First-principles data

| Compound | Symmetry | System | Functional | Remark | Result |
|---|---|---|---|---|---|
| Li4ScIn3Te8 | C2/m | - | hybrid DFT (HSE06) | - | average volume per atom 26.7 Å3/atom |
| Ta3W2Mo | P4/mmm | (110) surface, 6.8 Å film | SCAN+rVV10 | - | WF 4.87 eV |
| tetragonal ZrPdSb2 | P4/nmm, #129 | - | hybrid DFT (HSE06) | - | computed E_g 0.00 eV |
| Ni5Si | Cmmm | - | PET-OMat-S (machine-learned potential) | - | incompressibility 208 GPa |
| tetragonal Al3CoRhIr (110) surface | P4mm, #99 | 4.2 Å thick | hybrid DFT (HSE06) | doubtful: the k-mesh, or the interpolation on it, may be too coarse | WF 4.79 eV |
| triclinic TeI4 | P-1, #2 | Se replacing I (SeI) (1-fold site), substituted fraction x = 1/24 | HSE06+D3(BJ) | - | substitution energy E_sub 1.79 eV |
| orthorhombic Ga4NiCa (001) surface | Pmma, #51 | 6.8 Å thick | DFT (PBEsol) | doubtful | DOS within ~0.2 eV of E_F 0.661 states/eV per atom |
| Ga8Pd6Mg | - | thin film exposing the (10-11) face, around 12 Å in thickness, indices relative to the ordered structure's axes, outermost Ga exchanged for Al | DFT (PBEsol) | - | DOS within ~0.2 eV of E_F 0.303 states/eV per atom |
| rhombohedral Lu2Te3 | R-3, #148 | Zr replacing Lu (ZrLu) (site 2 of 3), substituted fraction x = 1/12 | DFT (PBEsol) | doubtful | substitution energy E_sub 1.34 eV |
| BaZnIn6 | P4/mmm | neutral In vacancy (next to 3 In and 2 Zn), 32-atom cell | HISS | - | DOS within ~0.4 eV of E_F 0.268 states/eV per atom |
| tetragonal AlIn2Zr | I4/mmm, #139 | - | DFT (PBEsol) | - | computed E_g 0.00 eV |
| Ta5Mo4Co | P4/mmm | - | hybrid DFT (HSE06) | doubtful: it includes the strain energy of another functional's geometry | formation energy -0.12 eV atom⁻¹ |